Simulation summary

## CuMgBe2AlO5 (R3m, rhombohedral)
DD-r2SCANH with spin-orbit coupling results
calculated band gap: 4.62 eV

## LiHf2N3 (Immm, orthorhombic)
r2SCAN results
net moment: 0.00 μB per atom